Calculated properties

r2SCAN meta-GGA predicts that a free-standing 2D crystal of stannous bromide has an ionization potential (IP) of 6.6 eV.